DFT results

At the DFT-r2SCAN level, an O atom (bonded to 1 In, 1 Ga and 2 Zn; 2.99 Å from the defect) at an O vacancy holding two H (charge +2; as one H on metal and a hydroxyl; the missing O was bonded to 3 In and 1 Zn; nearest metals Zn at 1.7 Å, In at 2.2 Å, In at 2.3 Å, In at 2.5 Å and Zn at 3.0 Å) in InGaZnO4 in the amorphous phase (remark: not checked against measurements; a learned potential made the glass; without the cell's charged background, about 0.2 eV higher per unit of positive charge; with the core hole its sign may differ) shows an initial-state ΔBE(O 1s) vs. the O mean in the defect-free film of 0.01 eV and an initial-state O 1s core-level shift (CLS) from the same atom's binding energy in the pristine structure of 0.25 eV.